{"formula": "Mg₂Cu₃Zn intermetallic", "sg": "P6₃/mmc, hexagonal", "xc": "r²SCAN", "formation energy [eV per atom]": -0.18}
{"formula": "actinium bismuth selenide AcBiSe", "sg": "P4/nmm, tetragonal", "xc": "r²SCAN+rVV10", "formation energy [eV per atom]": -1.69}
{"formula": "Sr₂ZnSn₃ intermetallic", "sg": "P6₃/mmc, hexagonal", "xc": "r²SCAN", "formation energy [eV per atom]": -0.62}
{"formula": "CrOF", "sg": "Pmmn", "xc": "r²SCAN+U+rVV10", "formation energy [eV per atom]": -2.64}
{"formula": "HfZr2N4", "sg": "Pnma", "xc": "HSE", "formation energy [eV per atom]": -1.71}
{"formula": "clinopyroxene NaGe₂VO₆", "xc": "r²SCAN+U", "formation energy [eV per atom]": -2.14}
{"formula": "Mg₂InSbO₆", "sg": "R3, rhombohedral", "xc": "r²SCAN", "formation energy [eV per atom]": -2.25}
{"formula": "Al₆C₃N₂", "sg": "R3̄m, rhombohedral", "xc": "r²SCAN", "formation energy [eV per atom]": -0.63}
{"formula": "Fe₂Ir₃ intermetallic", "sg": "I4/mmm, tetragonal", "xc": "r²SCAN", "formation energy [eV per atom]": -0.12}
{"formula": "calcium aluminum silicide Ca₂Al₃Si", "sg": "P6/mmm, hexagonal", "xc": "r²SCAN", "formation energy [eV per atom]": -0.35}
{"formula": "hafnium zirconium cobalt boride HfZrCo₄B₄", "sg": "P4/mmm, tetragonal", "xc": "r²SCAN", "formation energy [eV per atom]": -0.62}
{"formula": "nickel oxide Ni₆O₇", "sg": "P1̄, triclinic", "xc": "r²SCAN+U", "formation energy [eV per atom]": -1.10}